* Ta3SnS6 (P63/mcm, #193), n-type conduction: HSE06 + SOC Seebeck coefficient at 300 K and a carrier concentration of 1e+18 cm⁻³ 10 uV/K, Seebeck coefficient at 300 K and a carrier concentration of 1e+19 cm⁻³ 10 uV/K, Seebeck coefficient at 300 K and a carrier concentration of 1e+20 cm⁻³ 10 uV/K, Seebeck coefficient at 300 K and a carrier concentration of 1e+21 cm⁻³ 13 uV/K
* Ga2NiCa (Cmcm, #63): DFT (r2SCAN) r.m.s. band velocity at the Fermi level 0.63 ×10⁶ m/s, logarithmic average phonon frequency ω_log 14 meV, α²F(ω)/ω-weighted RMS phonon energy 17 meV, product λ⟨ω²⟩ of electron-phonon coupling strength and mean-square phonon energy 110 meV², phonon energy at 50% of the integrated e-ph coupling strength λ 15 meV, ħω_max 30 meV
* NiHfSi (Pnma, #62): DFT (r2SCAN) root-mean-square displacement of hafnium atoms along a at 298 K 0.055 angstrom, √⟨u_b²⟩ of Hf at 298 K 0.060 angstrom, rms displacement of Hf along c at 298 K 0.057 angstrom, root-mean-square displacement of nickel atoms along a at 298 K 0.069 angstrom, √⟨u_b²⟩ of Ni at 298 K 0.066 angstrom, rms displacement of Ni along c at 298 K 0.065 angstrom
* K2MnF5·H2O (P21/m, #11): r²SCAN+U root-mean-square displacement of potassium atoms along a at 298 K 0.151 angstrom, √⟨u_b²⟩ of K at 298 K 0.146 angstrom, rms displacement of K along c at 298 K 0.179 angstrom, root-mean-square displacement of manganese atoms along a at 298 K 0.122 angstrom, √⟨u_b²⟩ of Mn at 298 K 0.091 angstrom, rms displacement of Mn along c at 298 K 0.132 angstrom